Simulation summary

PET-OMat-S (machine-learned potential) predicts that a (001) slab of NdP (neodymium monophosphide) (Fm-3m, No. 225) (slab thickness = 5.8 Å) has a surface energy γ of 0.64 J/m².
PET-MAD-S 1.6 (machine-learned potential) gives VZn3Ga3 (R-3m) a Voigt–Reuss–Hill shear modulus of 51.33 GPa, an aggregate Young's modulus Y (VRH) of 130.0 GPa, a C$_{11}$ of 180.2 GPa, a C$_{12}$ of 60.84 GPa, a C$_{13}$ of 49.01 GPa and a C$_{33}$ of 158.0 GPa.